First-principles data

BF₃·HF (P1̄, triclinic); r²SCAN+rVV10; D_calc: 2.23 g/cm3; decomposition energy ΔEd (compound minus competing phases): 26 meV per atom; cohesive energy Ec: 4.54 eV atom⁻¹
BiGa₃O₆ (C2/c, monoclinic); DFT (r2SCAN); D_calc: 7.07 g/cm3; decomposition energy ΔEd (compound minus competing phases): 41 meV per atom; cohesive energy Ec: 4.65 eV atom⁻¹
Ca3LaMnBi5 (Pmm2); DFT (r2SCAN); D_calc: 6.99 g/cm3; decomposition energy ΔEd (compound minus competing phases): 69 meV per atom; cohesive energy Ec: 3.26 eV atom⁻¹; Fermi-level density of states: 0.35 per eV per atom
Ga₂Mg₂O₅ (C2, monoclinic); DFT (r2SCAN); D_calc: 4.98 g/cm3; decomposition energy ΔEd (compound minus competing phases): 24 meV per atom; cohesive energy Ec: 5.09 eV atom⁻¹
Fe₃GaO₆ (R32, rhombohedral); r²SCAN+U; D_calc: 5.52 g/cm3; decomposition energy ΔEd (compound minus competing phases): 9 meV per atom
BFeW (Pnma, orthorhombic); DFT (r2SCAN); D_calc: 13.25 g/cm3; decomposition energy ΔEd (compound minus competing phases): 14 meV per atom; cohesive energy Ec: 6.58 eV atom⁻¹; Fermi-level density of states: 0.57 per eV per atom
AgCoMoSiVZn (P1̄, triclinic); DFT (r2SCAN); D_calc: 8.34 g/cm3; decomposition energy ΔEd (compound minus competing phases): 82 meV per atom; cohesive energy Ec: 4.25 eV atom⁻¹; Fermi-level density of states: 0.55 per eV per atom
Mg₁₉N₁₀S₂Si (P6₃/mmc, hexagonal); DFT (r2SCAN); D_calc: 2.60 g/cm3; decomposition energy ΔEd (compound minus competing phases): 57 meV per atom; cohesive energy Ec: 3.74 eV atom⁻¹
AsMg₃P₂Y (P3m1, trigonal); r²SCAN+rVV10; D_calc: 3.41 g/cm3; decomposition energy ΔEd (compound minus competing phases): 36 meV per atom; cohesive energy Ec: 3.92 eV atom⁻¹; Fermi-level density of states: 0.04 per eV per atom
Ba₃Bi₄Zn₃ (P2₁/m, monoclinic); DFT (r2SCAN); D_calc: 6.91 g/cm3; decomposition energy ΔEd (compound minus competing phases): 43 meV per atom; cohesive energy Ec: 2.65 eV atom⁻¹; Fermi-level density of states: 0.06 per eV per atom
CoHf₂O₅ (Cmc2₁, orthorhombic); r²SCAN+U; D_calc: 9.29 g/cm3; decomposition energy ΔEd (compound minus competing phases): 145 meV per atom
Au₂CoMo₂Te₅ (P2₁/m, monoclinic); r²SCAN+rVV10; D_calc: 9.21 g/cm3; decomposition energy ΔEd (compound minus competing phases): 69 meV per atom; cohesive energy Ec: 3.86 eV atom⁻¹; Fermi-level density of states: 0.15 per eV per atom